crystal & system & method & remark & total adsorption energy of both molecules before reaction, negative if bound [eV] & E$_{rxn}$, isolated reactants to isolated products [eV] & ΔE$_{rxn}$ (separated reactants → adsorbed products, before desorption) [eV] & desorption energy of the two gaseous products together [eV] \\
\hline
a-SiO$_{2}$ surface, OH coverage 4.1 nm⁻² & etch step (*O)2SiF(OH) + HF(g) + HF(g) → (*O)2SiF2 + HF(g) + H2O(g) (HF replacing OH, with a second HF as the proton's relay), 1.45 nm² cell, Si site starting with one 1.59 Å bond to F and 1.59, 1.61 and 1.63 Å bonds to O & rev-vdW-DF2//r2SCAN+rVV10 & not checked against measurements; one patch of a glass that a learned potential made; one site of one small amorphous model; the reference surface relaxed to a lower form; the surface is metastable, as it has a lower form & -1.00 & -0.17 & -1.06 & 0.88 \\